Q: What does ωB97X-D3(BJ) give for gaseous Mo(cod)(CO)⁺ (doublet, cation of: carbonyl(1,5-cyclooctadiene)molybdenum)?
A: The zero-point vibrational energy is 5.250 eV.

Task: estimate the ωB97X-D3(BJ) result for gaseous PbOCl⁻ (singlet, anion of: chlorooxolead).
Answer: zero-point vibrational energy 0.067 eV